Simulation summary

amorphous multicomponent oxide with In, Ga and Zn cations in a mole ratio of 1:1:2, O atom (bonded to 1 In, 1 Ga and 1 Zn at 1.86 to 2.07 Å), no defects, quench #7
functional: r²SCAN
remark: such values missed their lab check; a learned potential made the glass
C_Q(¹⁷O): 3.25 MHz
EFG tensor asymmetry: 0.84

polar Pca2₁ phase of HfO₂ doped with C on 1.56% of anion sites and compensated by vacancies on 1.56% of O sites, 0 GPa, relaxed Hf₃₂CO₆₂ supercell, single domain, 1-axis on the long axis, 3-axis on the polarization vector as defined from cubic fluorite
functional: r2SCAN+rVV10
clamped-ion piezoelectric constant e33: 0.58 C/m²
e33^int: -1.67 C/m²
frozen-ion elastic constant C33: 464 GPa

wurtzite aluminum nitride, defect pair of a Zr-on-Al substitution and an O-on-N substitution, charge 0, spin 1, about Cs symmetry, nucleus: N with 4 Al at 1.91 to 1.93 Å and 1 Zr at 2.69 Å, 2.69 Å from the atom with the most spin
functional: DD-PBE0 on HSE06 geometries
remark: the ground state is unsure
isotropic part of the nitrogen-14 hyperfine tensor: 7.78 MHz
¹⁴N anisotropic hyperfine constant b (A∥ = a + 2b): -0.87 MHz
¹⁴N quadrupole coupling constant e²qQ/h: 0.87 MHz
site spin magnetisation (Voronoi-cell integration): 0.088 electrons

hydroxylated bixbyite In₂O₃(111) surface with a bridging OH density of 3.4 nm⁻², reaction O-SnBr3* + H2O → O-SnBr2(OH)* + HBr (co-reactant's ligand exchange; following O-H* + SnBr4 → O-SnBr3* + HBr; the grafted Sn is bonded to one O and one OH of the surface), lateral cell area of 1.78 nm²
functional: transition-state theory on RPBE//r2SCAN+rVV10
remark: r2SCAN+rVV10 missed its lab check on barriers; a higher saddle may lie on the way; a lower path may exist; the barrier may be largely the molecule's release from another site
log10 k_ads→TS (k in s⁻¹) at 400 °C: 4.9

clean Pt(111), ordered monolayer of the phosphonic acid C8H19O3P (R-PO(OH)2 → RPO3H* + ½ H2, R = octyl), grafting density 5 molecules/nm², 1 per simulation cell
functional: rev-vdW-DF2
remark: this kind of calculation missed its lab check; includes a rearrangement of the surface
film thickness from the topmost atom of the uncoated substrate to the topmost atom of the monolayer, ignoring hydrogen: 11.9 Å

amorphous In-Ga-Zn oxide (In:Ga:Zn = 10:1:1), H atom (neighbours In at 1.74 Å (which has 4 O); nearest O at 2.71 and 2.75 Å) at an O vacancy with one H 2.5 Å away (charge -1; as H on metal; the missing O was bonded to 3 In and 1 Ga; the metals nearest to the vacant site are Ga at 1.6 Å, In at 2.1 Å, In at 2.2 Å, In at 2.4 Å and In at 3.6 Å)
functional: r²SCAN
remark: such values missed their lab check, which had only other elements; a learned potential made the glass; the structure isn't a minimum in HSE06; metals trap two of the electrons, and in HSE06 such forms are almost never as stable as charge +1
²H QCC (C_Q): 0.057 MHz
EFG tensor asymmetry: 0.02

gas-phase ligand exchange between GaH₂(CH₃) and SiH₄ to form GaH₃ and SiH₃CH₃
functional: r2SCAN-D4//ωB97X-D3(BJ)
remark: not checked against measurements
activation enthalpy at 298 K relative to the separated reactants on the singlet surface: 94.2 kJ mol⁻¹

acid dissociation [Sn(SO₄)(H₂O)₃] ⇌ [Sn(SO₄)(OH)(H₂O)₂]⁻ + H⁺ in water, ligand, in any protonation state: sulfate
functional: ωB97M-V/SMD//B3LYP-D4 with no outer waters and a literature proton hydration energy
remark: this method missed its lab check; the method's mean absolute error on like measurements is 4.1 log units
acid dissociation exponent at 25 °C: 2.8
standard-state reaction Gibbs free energy (25 °C): 16.0 kJ mol⁻¹